formula  space group  system  theory  result
Fr2AgGaF6  Fm-3m  -  HSE03  wavenumber of the lowest-lying optical phonon at the Brillouin zone centre (negative if imaginary) 57.04 cm-1
FeSi$_{2}$ (iron disilicide)  No. 123  -  LDA  wavenumber of the lowest-lying optical phonon at the Brillouin zone centre (negative if imaginary) 232.6 cm-1
TaNbWRu$_{3}$  No. 6  -  PBEsol  wavenumber of the lowest-lying optical phonon at the Brillouin zone centre (negative if imaginary) 71.93 cm-1; EPC constant λ 0.325; mean free path l$_{e}$ of conduction electrons at 300 K 8.715 nm
In2Al5As4Bi3  R3m  on the lattice of In2Al5As4Sb3  PET-MAD-S 1.6 (machine-learned potential)  wavenumber of the lowest-lying optical phonon at the Brillouin zone centre (negative if imaginary) 19.67 cm-1
hexagonal perovskite Ba$_{5}$Ta$_{4}$O$_{15}$  -  +0.8% [1$\bar{1}$00] uniaxial strain  PBEsol  wavenumber of the lowest-lying optical phonon at the Brillouin zone centre (negative if imaginary) 61.37 cm-1
Ge$_{3}$S$_{2}$Te  No. 164  -  PBEsol  wavenumber of the lowest-lying optical phonon at the Brillouin zone centre (negative if imaginary) -110.6 cm-1
In4Ga3Sb2As5  R3m  -  PBEsol  wavenumber of the lowest-lying optical phonon at the Brillouin zone centre (negative if imaginary) 24.85 cm-1; average lattice thermal conductivity at 300 K 12.01 W/m-K; basal-plane (⊥ c) lattice thermal conductivity at T = 300 K 13.28 W/m-K; lattice thermal conductivity in the c direction at 300 K 9.465 W/m-K; orientation-averaged phonon thermal conductivity at 300 K for isotopically pure material 12.08 W/m-K
MgNb$_{2}$O$_{6}$ (magnesium niobate)  No. 12  -  PBEsol  wavenumber of the lowest-lying optical phonon at the Brillouin zone centre (negative if imaginary) -75.36 cm-1; n$_{avg}$ (long-wavelength limit, mean over directions) 2.114